DFT results

GGA-PBEsol gives In substituting for Al (site 1 of 2) in Ga3AlN3As [Cm] (1 in 4) (remark: doubtful: it relaxed to a cell whose proportions differ from the given one's by over 8%) a substitution energy E$_{sub}$ of 2.28 eV. rVV10 gives tungsten-site gallium (site 1 of 3) in S7 Te1 V1 W3 [P3m1] (1-in-12 replacement) a substitution energy E$_{sub}$ of 3.96 eV. r²SCAN predicts that aluminum-site silver (4-fold site) in Al4 Bi2 O9 [Pbam] (1-in-8 replacement) has a substitution energy E$_{sub}$ of 9.99 eV. HSE06 gives rhodium-site iridium in Al2 Rh1 Ru1 [Fm$\bar{3}$m] (1-in-8 replacement) a substitution energy E$_{sub}$ of 0.28 eV. LDA predicts that zinc-site indium in stannite-type Cu$_{2}$ZnGeSe$_{4}$ (1-in-4 replacement) (remark: doubtful: it includes the strain energy of another functional's geometry) has a substitution energy E$_{sub}$ of 0.71 eV. GGA-PBEsol gives gallium-site aluminum in Au1 Ga1 Sn1 Zr1 [Pmmm] (1-in-8 replacement) a substitution energy E$_{sub}$ of -0.06 eV. PET-OMat-S (machine-learned potential) gives strontium-site barium in Ca1 Sn4 Sr2 Zn3 [C222] (1-in-6 replacement) a substitution energy E$_{sub}$ of -0.21 eV. SevenNet-l3i5 (machine-learned potential) gives gallium-site tantalum (2-fold site) in Fe1 Ga3 [P4$_{2}$/mnm] (1-in-24 replacement) a substitution energy E$_{sub}$ of 1.04 eV. r²SCAN gives Co substituting for Rh (site 1 of 3) in Sr2Rh4CuSb3 [C222] (1 in 12) (remark: doubtful) a substitution energy E$_{sub}$ of 1.06 eV. GGA-PBEsol predicts that tungsten-site tantalum in Pt3 W1 [P6$_{3}$/mmc] (1-in-6 replacement) has a substitution energy E$_{sub}$ of -1.95 eV. r2SCAN+D3(BJ)-ATM gives selenium-site phosphorus (6-fold site) in Sb2 Se2 Te1 [R3m] (1-in-14 replacement) a substitution energy E$_{sub}$ of 1.26 eV. LDA predicts that nitrogen-site arsenic in Mo1 N1 Na5 O4 [Cmcm] (1-in-4 replacement) (remark: doubtful: it includes the strain energy of another functional's geometry) has a substitution energy E$_{sub}$ of 1.44 eV. PET-OMAD-S (machine-learned potential) predicts that scandium-site zirconium in Al4 La1 Sc1 [F$\bar{4}$3m] (1-in-4 replacement) has a substitution energy E$_{sub}$ of 0.06 eV. r2SCAN+D4 gives selenium-site sulfur (site 3 of 5) in Ga7 In1 Se5 Te3 [P3m1] (1-in-15 replacement) a substitution energy E$_{sub}$ of -0.12 eV. r2SCAN+rVV10 gives niobium-site platinum in A15 Nb$_{3}$Si [Pm$\bar{3}$n] (1-in-24 replacement) a substitution energy E$_{sub}$ of -1.28 eV. GAM gives Ir substituting for Co in CaCoGa4 [P21/m] (1 in 4) (remark: doubtful: it includes the strain energy of another functional's geometry) a substitution energy E$_{sub}$ of -0.38 eV.